First-principles data

When structurally rearranged amorphous SiO2 carrying free OH groups after adsorbing 2.8 HF molecules per square nanometer (1.45 nm² cell) is calculated with RPBE//r2SCAN+rVV10 (remark: a rebuilt layer, which a real surface needn't reach; one patch of a glass that a learned potential made), the vacuum potential energy step change from the unmodified surface, relative to the deep-slab potential is 0.31 eV.
We ran r2SCAN+rVV10 on β-phase Si3N4(0001) with 6.0 nm⁻² NH2 and 6.0 nm⁻² NH, with 6.0 nm⁻² NH2 exchanged for Br (1.50 nm² cell) and found that its vacuum potential energy step change from the unmodified surface, relative to the deep-slab potential is 2.24 eV.